{"formula": "Pb₄MgSe₅", "sg": "R3m", "xc": "hybrid DFT (HSE06)", "theoretical lowest direct band-gap energy E_dir [eV]": 1.629}
{"formula": "TaLaCa₂O₆", "sg": "C2/m", "xc": "HSE12", "theoretical lowest direct band-gap energy E_dir [eV]": 5.617}
{"formula": "Cd₄SnSe₅", "sg": "I4̄", "xc": "hybrid DFT (HSE06)", "theoretical lowest direct band-gap energy E_dir [eV]": 2.126}
{"formula": "Mg3Zn3HfO8", "sg": "C2/m", "xc": "DFT (PBEsol)", "theoretical lowest direct band-gap energy E_dir [eV]": 1.965}
{"formula": "SnTi₂ZrS₈", "sg": "P2/m", "xc": "r2SCAN+D3(BJ)", "theoretical lowest direct band-gap energy E_dir [eV]": 0.652}
{"formula": "W₂GaAlLu₂O₁₂", "sg": "P3̄", "xc": "DD-r2SCANH", "theoretical lowest direct band-gap energy E_dir [eV]": 6.015}
{"formula": "LaN", "sg": "P6₃/mmc", "xc": "LDA (VWN)", "theoretical lowest direct band-gap energy E_dir [eV]": 0.297}
{"formula": "Pb₃Ge₂S₃Se₂", "sg": "R3m", "xc": "DFT (r2SCAN)", "remark": "doubtful: the cells may differ in a second way, such as a distortion that only some of them made, so their differences needn't come from the stated change", "theoretical lowest direct band-gap energy E_dir [eV]": 0.725}
{"formula": "ordered PbS₀.₈Te₀.₂", "sg": "R3̄m", "case": "biaxial ε_∥ = +1%, (112̄0) plane", "xc": "SOGGA", "theoretical lowest direct band-gap energy E_dir [eV]": 0.410}
{"formula": "C₄F₁₂P₂", "sg": "P1̄", "case": "at 0.5 GPa", "xc": "PBEsol+D3(BJ)", "theoretical lowest direct band-gap energy E_dir [eV]": 3.977}
{"formula": "GeSn₄SeTe₄", "sg": "I4mm", "xc": "hybrid DFT (HSE06)", "theoretical lowest direct band-gap energy E_dir [eV]": 0.556, "direction-averaged hole mass m_h (harmonic mean) [m_e]": 0.097}
{"formula": "TiLa₂CaO₆", "sg": "R3", "case": "constrained to the CaLa₂HfO₆ lattice", "xc": "hybrid DFT (HSE06)", "theoretical lowest direct band-gap energy E_dir [eV]": 5.166}
{"formula": "PtCaAs₂O₈", "sg": "C2/m", "xc": "GW (G₀W₀@r2SCAN)", "theoretical lowest direct band-gap energy E_dir [eV]": 3.943}
{"formula": "Al₆P₃AsSb₂", "sg": "P3m1", "case": "uniaxial [0001] strain of -0.5%", "xc": "LC-ωPBE", "theoretical lowest direct band-gap energy E_dir [eV]": 5.356}
{"formula": "ZrBaAsPO₈", "sg": "Cm", "case": "-2.4% biaxial strain in (001), no Poisson relaxation", "xc": "hybrid DFT (HSE06)", "theoretical lowest direct band-gap energy E_dir [eV]": 6.082}
{"formula": "ZrRhBi", "sg": "F-43m", "case": "+2% biaxial strain in the (001) plane, other dimensions held", "xc": "RS-DDH", "theoretical lowest direct band-gap energy E_dir [eV]": 1.086}